DFT results

Cu5Zn2Sc2S8 (space group Pm, monoclinic), element: Cu, temperature: 600, vacancies: 0 / PET-MAD corrected by r2SCAN, by classical dynamics / Cu diffusion activation energy E_a (pristine crystal, MD with a DFT-corrected MLIP) 0.31 eV